Computed values

Within RPBE, δ-Al₃Ni₂ (space group P3̄m1, no. 164) is found to have a DOS near E_F (about ±0.4 eV) of 0.296 states/eV per atom.
Within HSE, the point defect S_W⁰ in a sheet of tungsten(IV) sulfide (WS₂) (36 atoms/cell) is found to have a calculated electronic gap between occupied and empty levels of 0.868 eV.
A (110)-oriented surface of zincblende copper monochloride (space group F4̄3m, no. 216) (slab thickness = 9.4 Å) was studied in GGA-PBE (remark: doubtful: it includes the strain energy of another functional's geometry), where its specific surface energy equals -0.1 J/m².
Within revTPSS, MgLiNiIn (space group I-4m2) (remark: doubtful: it includes the strain energy of another functional's geometry) is found to have a mixing energy relative to MgNi₂In and MgLi₂In in the Fm3̄m structure of -24.10 meV atom⁻¹.